monoclinic HgRb2CsF6 [P21/c] / hybrid DFT (HSE06) / maximum absolute local magnetic moment on Hg (atomic-sphere integration) 0.36 Bohr magnetons / maximum absolute local magnetic moment on F (atomic-sphere integration) 0.17 Bohr magnetons
rhombohedral RhLi8O6 [R-3] / hybrid DFT (HSE06) / maximum absolute local magnetic moment on Rh (atomic-sphere integration) 0.61 Bohr magnetons